DFT results

At the HISS level, an O vacancy with added N near the interface of amorphous SiO2 on amorphous InGaZnO4 (6.4 Å into the amorphous InGaZnO4 from interface 1) (remark: one site in one model; a metastable level in HSE06; the glass itself may hold the carrier; the defect moves or rebonds away from this site; includes a wider rearrangement of the stack; an unsure charge correction; the same calculation in HSE06 missed its lab check) shows a transition level above valence band of amorphous InGaZnO4 (+4/+3) of 3.45 eV.